S on N's site next to a vacancy of B in BN in F-43m (charge -1, spin 1/2, about C3v symmetry, nucleus: B with 4 N at 1.51 to 1.60 Å, 3.52 Å from the atom with the most spin, mean of 3 alike) was studied in HSE06 (remark: in a test radical the isotropic part was over 25% off the all-electron value), where its isotropic component of the boron-11 hyperfine interaction equals 0.00 MHz and its ¹¹B anisotropic hyperfine constant b (A∥ = a + 2b) equals 1.46 MHz.